First-principles data

When RhPt6Ag3 (P3m1) is calculated with r²SCAN, the ΔEf is 0.01 eV per atom. When ordered FeCu2Se0.5S1.5 (Cm, no. 8) is calculated with GGA-PBEsol, the ΔEf is -0.24 eV per atom.